{"formula": "Mo₃NbW₄(011) slab", "sg": "Pmmm", "case": "terminated by NbW over WMo", "xc": "r2SCAN", "workfunction [eV]": 3.80}
{"formula": "Mg5Pd2", "sg": "P63/mmc", "case": "(0001) surface, ending in Mg over 3 Mg", "xc": "r2SCAN", "workfunction [eV]": 3.45}
{"formula": "Ba₂Fe₃LaO₉(011̄2) slab", "sg": "P3̄m1", "case": "terminated by half a plane of O over BaFeO and 2 O", "xc": "r2SCAN", "workfunction [eV]": 4.31}
{"formula": "Ge₃Li₂Nd₂(010) slab", "sg": "Cmcm", "case": "terminated by half a plane of Nd over 2 Li", "xc": "r2SCAN", "workfunction [eV]": 2.77}